Simulation summary

Q: What does r²SCAN give for TlSrO2 [R-3m]?
A: The magnetic moment is 0.00 μB/atom.

Q: What does HSE give for Cd1 F3 In1 [Pnma, orthorhombic]?
A: The mean atomic volume is 17.6 Å³/atom.

Task: estimate the r2SCAN+rVV10 result for Cs2 Ge2 O7 Si1 [C2/c, monoclinic].
Answer: magnetic moment 0.00 μB/atom

Q: What does HSE give for O10 Sc1 Sr2 Tl1 V2 [P-1, triclinic]?
A: The calculated direct gap E<sub>g</sub>^dir is 4.66 eV.

Task: estimate the r²SCAN result for Ba1 Ca1 F5 Lu1 N2 O2 Si2 [I-4, tetragonal].
Answer: ΔH<sub>f</sub> -3.09 eV atom⁻¹

Q: What does r²SCAN give for Ag1 Pt1 Re1 [P4/nmm, tetragonal] (non-spin-polarized)?
A: The mean atomic volume is 15.6 Å³/atom.

Q: What does r²SCAN give for Hf1 Sc1 Zn4 [F-43m, cubic]?
A: The mean atomic volume is 16.3 Å³/atom.

Task: estimate the LDA result for a N1 Ni1 Th2(1 3 0) slab [Cmcm, orthorhombic] (non-spin-polarized).
Answer: γ<sub>surf</sub> 1.26 J/m²

Task: estimate the HSE result for Ca2CoMnSi2O10 [P-1].
Answer: calculated bandgap energy 1.96 eV

Task: estimate the r2SCAN+rVV10 result for DyInS2 [R-3m].
Answer: incompressibility 49 GPa

Task: estimate the r²SCAN result for A15 Zr<sub>3</sub>Au.
Answer: magnetic moment 0.00 μB/atom

Q: What does r²SCAN give for Ag3 O4 Re1 Te1 [P2<sub>1</sub>2<sub>1</sub>2<sub>1</sub>, orthorhombic]?
A: The crystallographic density D<sub>x</sub> is 5.74 g/cm³ and the E<sub>coh</sub> per atom is 4.20 eV atom⁻¹.

Task: estimate the r²SCAN result for In4 Pt9 Sc1 [P6<sub>3</sub>/mmc, hexagonal].
Answer: rigidity modulus 70 GPa and Young's modulus of elasticity 184 GPa

Q: What does HSE give for trirutile-type Al<sub>2</sub>TeO<sub>6</sub>?
A: The mean atomic volume is 9.6 Å³/atom.

Q: What does r²SCAN give for Nd1 O4 Ta1 [P2/c, monoclinic]?
A: The incompressibility is 159 GPa.

Q: What does r2SCAN+rVV10 give for Ag2ZnSiSe4 [I-4] (face: (0 0 1))?
A: The γ_(001) for the most stable termination is 0.50 J/m² and the work function of the most stable (001) termination is 5.83 eV.

Q: What does r²SCAN give for RhHfTe [P4/nmm]?
A: The ΔH<sub>f</sub> is -0.69 eV atom⁻¹.

Q: What does r²SCAN give for an Al1 Ni1 Ti1(1 1 2) slab [Imma, orthorhombic]?
A: The γ<sub>surf</sub> is 2.21 J/m².

Task: estimate the the RPA on the rivals' mixture (on r2SCAN's orbitals) result for O8 Sn3 Zr1 [P2<sub>1</sub>2<sub>1</sub>2, orthorhombic].
Answer: E<sub>RPA</sub>(compound) − E<sub>RPA</sub>(competing phases) 38 meV per atom

Q: What does r²SCAN give for the (10-14) surface of SrZr2CN2 [R-3m]?
A: The γ<sub>surf</sub> is 1.45 J/m².

Q: What does r²SCAN give for As2 S6 Sr3 [P2<sub>1</sub>/c, monoclinic]?
A: The energy separation to the next conduction band at the CBM is 0.31 eV, the smallest energy separation to the next band among states near the valence band maximum is 0.00 eV, the minimum eigenvalue of the hole effective-mass tensor is 1.75 m₀, the maximum eigenvalue of the hole effective-mass tensor is 4.05 m₀, the depth of the highest opposite-spin valence state below the valence band maximum is 0.00 eV and the splitting between the top two valence bands at the VBM is 0.13 eV.

Q: What does r2SCAN+U+rVV10 give for Cu3 O4 [P-1, triclinic]?
A: The incompressibility is 152 GPa.

Q: What does DD-r2SCANH with spin-orbit coupling give for Sb1 Te3 Tl3 [P2<sub>1</sub>3, cubic]?
A: The minimum direct energy gap less the fundamental gap with the dielectric-dependent hybrid DD-r²SCANH is 0.26 eV.

Task: estimate the r²SCAN result for Cd6 Ti2 V5 W5 [P4mm, tetragonal].
Answer: crystallographic density D<sub>x</sub> 10.61 g/cm³, energy above the convex hull of competing phases 28 meV per atom, E<sub>coh</sub> per atom 4.42 eV atom⁻¹ and electronic DOS g(E<sub>F</sub>) 0.60 per eV per atom